formula & symmetry & case & theory & surface energy σ [J m-2] \\
\hline
Ti3GeN2 & P63/mmc & (10-10) surface & r2SCAN & 1.59 \\
(010)-oriented CuGeAsTe surface & Pca2₁ & - & r2SCAN & 0.26 \\
(213̄1)-oriented CeRu₃B₂ surface & P6/mmm & - & r2SCAN & 2.23 \\
(202̄1)-oriented TiIrZn surface & P6₃/mmc & - & r2SCAN & 1.86 \\
(110)-oriented W₃Re surface & Fm3̄m & - & PBEsol & 3.41 \\
Au₉Ge₂O₈(NO₃) & P1 & (110)-oriented surface & r2SCAN & 0.33 \\
(102)-oriented BaIBr surface & Pnma & - & r2SCAN+rVV10 & 0.39 \\
(112̄0)-oriented SrAu₅ surface & P6/mmm & - & r2SCAN & 0.85 \\